{"compound": "beta-GaO(OH)", "space_group": "Pmn2₁", "method": "DFT (r2SCAN)", "remark": "signs depend on the cell's orientation", "second-order nonlinear coefficient d32 [pm/V]": -0.91, "second-order nonlinear coefficient d31 [pm/V]": 0.86, "second-order nonlinear coefficient d33 [pm/V]": -0.19}
{"compound": "La₂YB₁₀O₁₉", "space_group": "C2", "method": "DFT (r2SCAN)", "formation energy [eV/atom]": -2.87}
{"compound": "Li3RhH4", "space_group": "Cmcm", "method": "DFT (r2SCAN)", "mean onsite force constant of the lithium atoms [N/m]": 47, "mean onsite force constant of the rhodium atoms [N/m]": 322, "mean onsite force constant of the hydrogen atoms [N/m]": 86}
{"compound": "TlBiSe₂", "space_group": "R3̄m", "method": "r2SCAN+rVV10", "Tl RMS displacement per axis at 298 K [Å]": 0.148, "Bi RMS displacement per axis at 298 K [Å]": 0.112, "Se RMS displacement per axis at 298 K [Å]": 0.102}
{"compound": "WMo", "space_group": "Cmmm", "method": "DFT (r2SCAN)", "room-temperature resistivity [μΩ-cm]": 5.3}
{"compound": "Ag₂ZrTeO₆", "space_group": "R3̄", "system": "for T = 600 K", "method": "DFT (r2SCAN)", "κ_ph ∥ a [W/mK]": 2.2, "phonon thermal conductivity along b [W/mK]": 2.2, "lattice part of the thermal conductivity along c [W/mK]": 2.2}
{"compound": "Ba₅Sb₃F", "space_group": "I4/mcm", "method": "HSE06+SOC", "Seebeck coefficient α at 600 K without doping [μV K⁻¹]": -46, "Seebeck coefficient α at 900 K without doping [μV K⁻¹]": -48}
{"compound": "Ba₂MgP₂", "space_group": "Ibam", "system": "for T = 300 K", "method": "r2SCAN+rVV10", "wavenumber below which vibrational modes carry 50% of the heat current [cm⁻¹]": 37, "wavenumber below which vibrational modes carry 90% of the heat current [cm⁻¹]": 161}
{"compound": "La2Be2O5", "space_group": "C2/c", "expt.": "static permittivity 25", "method": "DFT (r2SCAN)", "static relative permittivity": 36.8}
{"compound": "grattarolaite (Fe₃O₃(PO₄))", "method": "r2SCAN+U", "Fe RMS displacement per axis at 0 K [Å]": 0.040, "P RMS displacement per axis at 0 K [Å]": 0.041, "O RMS displacement per axis at 0 K [Å]": 0.060}
{"compound": "BaMn(SeO₄)₂", "space_group": "R3̄", "method": "r2SCAN+U", "pressure coefficient of the highest-frequency mode [cm-1/GPa]": 3.4, "Gruneisen parameter of the highest phonon mode": 0.19, "minimum mode Grüneisen parameter for frequencies at or above 50 cm-1": 0.14, "elastic bulk modulus [GPa]": 50}
{"compound": "BaIn", "space_group": "Cmcm", "method": "DFT (r2SCAN)", "Drude plasma frequency in the a direction [eV]": 1.9, "plasma frequency along the b axis [eV]": 1.9, "c-axis plasma frequency [eV]": 2.1}
{"compound": "TmRh₃C", "space_group": "Pm3̄m", "method": "DFT (r2SCAN)", "remark": "without LO-TO splitting", "highest Γ-point phonon frequency [cm⁻¹]": 345}
{"compound": "ScInO₃", "space_group": "R3̄", "method": "DFT (r2SCAN)", "per cent change in a-axis length for a unit-cell volume change of 1 per cent": 0.27, "percent expansion of the c axis for 1% volume expansion": 0.47}
{"compound": "NaLuS2", "space_group": "R-3m", "system": "holes", "method": "HSE06+SOC", "largest ratio of power factor to scattering time at 300 K with a thermopower of at least 100 μV/K in magnitude [×10¹⁰ W/(m K² s)]": 7.3}
{"compound": "ordered GeTe₀.₇₅Se₀.₂₅", "space_group": "R3m", "system": "mobile electrons", "method": "r2SCAN+SOC", "remark": "The undoped crystal's own electrons and holes change the coefficient by 10 μV/K or more up to 10¹⁸ per cm³ at 300 K, up to 10¹⁹ at 600 K and up to 10²⁰ at 900 K, and the second set's often at heavier doping and lower temperature too. Those values, of which some even have their sign reversed, hang on the gap, and on giving electrons and holes the same relaxation time. r2SCAN usually makes a gap too narrow. HSE06 gives these bands a gap of 0.42 eV", "S at carrier concentration 1e+18 cm⁻³ and T = 900 K [μV K⁻¹]": 106, "S at carrier concentration 1e+19 cm⁻³ and T = 900 K [μV K⁻¹]": 25, "S at carrier concentration 1e+20 cm⁻³ and T = 900 K [μV K⁻¹]": -178, "S at carrier concentration 1e+21 cm⁻³ and T = 900 K [μV K⁻¹]": -136}